Calculated properties

HSE06 hybrid DFT run on In2Te(0001) surface (space group P-3m1, no. 164), 11.0 Å thick finished: work function = 3.34 eV
DFT-LDA run on SrMgSn (space group Pnma), (100) surface, 16.2 Å film finished: work function = 4.31 eV
r²SCAN+SOC run on Ti2NbC3(10-10) surface (space group P-3m1, no. 164), 10.7 Å thick finished: work function = 4.05 eV
BEEF-vdW run on Ag2CuSbSe4 (space group I-42m), (100) surface, 5.7 Å film finished: work function = 5.11 eV
vdW-DF3-opt1 run on MgSc3In (space group Cmcm), (001) surface, 9.3 Å film finished: work function = 3.70 eV
r²SCAN+SOC run on GaPt2Sc2(1 0 0) surface (space group Immm, no. 71), 4.2 Å thick finished: work function = 3.97 eV
optPBE-vdW run on ScAgZnAl (space group F-43m), (110) surface, 6.8 Å film finished: work function = 4.27 eV
r2SCAN meta-GGA run on HfTiMoNi, (110) film, about 9 Å thick, with Fe for the outermost Ni (remark: doubtful) finished: work function = 4.56 eV
DFT (PBEsol) run on CuRbFCl2(1 0 0) surface (space group I4/mcm, no. 140), 3.6 Å thick finished: work function = 6.00 eV
r²SCAN+rVV10 run on FeHfScMg(1 1 0) surface (space group P4mm, no. 99), 10.8 Å thick finished: work function = 3.83 eV
r2SCAN meta-GGA run on Ir2Rh3 (space group P21/m), (010) surface, 7.6 Å film finished: work function = 5.31 eV
r2SCAN meta-GGA run on Mn3Cr2V4(11-20) surface (space group P-3m1, no. 164), 8.0 Å thick finished: work function = 4.81 eV
r²SCAN+SOC run on ScZrRuIr (space group F-43m), (110) surface, 11.4 Å film finished: work function = 4.17 eV
PBEsol+SOC run on Ir4Mn(1 1 0) surface (space group I4/m, no. 87), 8.5 Å thick (remark: not the ground state) finished: work function = 5.23 eV
r2SCAN meta-GGA run on AlPt5(1 0 0) surface (space group C2/m, no. 12), 5.7 Å thick finished: work function = 5.36 eV
r2SCAN meta-GGA run on CuRh6Mg5(0 0 1) surface (space group Immm, no. 71), 19.4 Å thick finished: work function = 4.26 eV
r2SCAN meta-GGA run on Pt3Mn(0001) surface (space group P6_3/mmc, no. 194), 9.0 Å thick finished: work function = 5.22 eV
r2SCAN meta-GGA run on InTi5(0 1 0) surface (space group Cmmm, no. 65), 12.5 Å thick finished: work function = 3.94 eV
HSE06 hybrid DFT run on Pt3RhNb, (001)-oriented film, ~8 Å slab cut parallel to {110} of the tetragonal parent structure, with Ta occupying the outermost Nb sites finished: work function = 4.97 eV
r2SCAN meta-GGA run on LaPd4In2, (101) film, about 9 Å thick (on the ordered crystal's own axes), with Sn for the outermost In finished: work function = 4.46 eV
MS-B86bl run on HfTi3Ga2 (space group Pmc21), (010) surface, 8.3 Å film finished: work function = 4.08 eV
r²SCAN+SOC run on Hf6Al2N (space group Fm-3m), (111) surface, 10.0 Å film finished: work function = 4.25 eV
rVV10 run on MoV2Te6 (space group C2/m, no. 12), two-dimensional (2D) nanosheet, 1-layer slab finished: work function = 4.85 eV
r²SCAN+SOC run on beta-WP2(1 0 0) surface, 9.5 Å thick finished: work function = 4.83 eV